According to LDA, Al1 Ga1 La2 O6 [C2/m] (+1% (001) biaxial strain) has a m_e* of 0.67 m₀.